DFT results

According to Boltzmann equation in r2SCAN, LiNbO3-type TiZnO₃ (space group R3c) (temperature: 300) has a mean lattice thermal conductivity at 300 K by the Boltzmann equation in r2SCAN of 5.25 W/(m K), a lattice thermal conductivity in r2SCAN at 300 K in the worst direction of 5.00 W/(m K), a ratio of the best direction's lattice thermal conductivity to the worst's at 300 K by the Boltzmann equation in r2SCAN of 1.14, a mean width of the phonons, as a share of their frequency, at 300 K by the Boltzmann equation in r2SCAN of 3.4 % and a share of the lattice thermal conductivity that is tunnelling between modes at 300 K by the Boltzmann equation in r2SCAN of 11 %.

According to r2SCAN meta-GGA, Y2InAl (space group Fm-3m) has a net magnetic moment of 0.0 μB per atom.

According to DFT (PBE), YSiBr (space group P3̄m1) (wavelength: 633, thickness: 10) has a chroma C* of 9, a share of sunlight that a flat surface absorbs of 51 %, a share of daylight that a film 10 nm thick passes of 61 % and a width of the hyperbolic range of photon energy of 1.58 eV.

At the r2SCAN meta-GGA level, Pt₂PaTh (space group P2₁/c) shows a formation energy of -1.1 eV per atom.

According to DFT (PBEsol), IrMgLi₂Si (space group R3m) has a formation energy of -0.5 eV per atom.

At the an optimally tuned hybrid (PBE-based) level, ZnMgBa₂S₄ (space group Cm) shows a tuned share of exact exchange at short range of 30.7 % and a spread of the Wannier function that it's tuned on of 2.40 Å².

According to r2SCAN meta-GGA, Re₂CaO₈ (space group C2/m) has a net magnetic moment of 0.0 μB per atom.

According to r2SCAN, averaged at 300 K, Hf₂CrInSe₆ (space group R3̄) has a mean hole mass of 0.87 mₑ.

At the r2SCAN meta-GGA level, VAlO₄ (space group Fd3̄m) shows a volume of 11 Å³ per atom.

According to GW (G0W0 from r2SCAN), CdZnGe2As4 (space group I-4) (start: r²SCAN) has a calculated band gap of 0.6 eV.

According to r2SCAN meta-GGA, PtLi₂ (space group P6/mmm) has a net magnetic moment of 0.0 μB per atom.

At the r2SCAN, averaged at 300 K level, GaInSrP₂ (space group P6₃mc) shows a mean hole mass of 0.19 mₑ.

At the G0W0 from r2SCAN level, Be₂SiS₄ (space group I4̄2m) shows a least direct gap by G0W0 from r2SCAN of 4.53 eV and an excess of the least direct gap over the band gap by G0W0 from r2SCAN of 0.04 eV.

At the r2SCAN, from the optical spectrum level, Co₂RbAs₂ (space group I4/mmm) shows a plasma energy of the free electrons of 3.08 eV.

At the r2SCAN+rVV10 with independent particles and HSE06's gap level, beta-GaSe shows an electronic permittivity by independent particles of 7.20, a spread of the onset of absorption between polarisations of 1.30 eV, a limiting solar efficiency of a film 500 nm thick of 18.3 % and an absorption coefficient at 589 nm of 1.05 per μm. Experimentally, it has an electronic permittivity of 5.76 (hexagonal, along c).

At the optB86b-vdW level, CaSeO₂ (space group P1) shows a volume of 16 Å³ per atom.

At the HSE06 hybrid DFT level, ZnLiSi₂P (space group R3m) shows a calculated band gap of 0.8 eV.

At the r2SCAN meta-GGA level, ZnIr₅Mg₂B₂ (space group P4/mbm) shows a formation energy of -0.5 eV per atom.

At the r2SCAN meta-GGA level, NaCl-type NdN (remark: 4f moments left out) shows a net magnetic moment of 0.0 μB per atom. As measured, it has a saturation moment per atom of 1.55 μB (NaCl type, 0 K).

According to HSE06 hybrid DFT, InAgNa₂F₆ (space group R3) has a calculated least direct gap of 4.63 eV, a density of 4.34 g/cm³ and an energy above competing phases of 3 meV/atom.

At the r2SCAN meta-GGA level, CaPbCl4 (space group P4/mmm) shows an electronic permittivity of 3.66.

At the r2SCAN+rVV10 level, SnBaLi₂ (space group Pmmn) shows a net magnetic moment of 0.0 μB per atom.

At the r2SCAN meta-GGA level, K2ThF6 (space group P-62m) shows a volume of 16 Å³ per atom.

At the r2SCAN+rVV10 level, GaNaCl₄ (space group I4̄2m) shows a density of 2.51 g/cm³, an energy above competing phases of 21 meV/atom and a cohesive energy of 3.24 eV/atom.